First-principles data

m-HfO2, Sr–W defect pair (Sr_{Hf}–W_{Hf}), charge -1, spin 1/2, about C1 symmetry, nucleus: W with 7 O at 1.88 to 2.23 Å, part of the defect and with the most spin | r2SCAN on HSE06 geometries | spin-up minus spin-down electron count in the atom's Voronoi cell: 0.719 electrons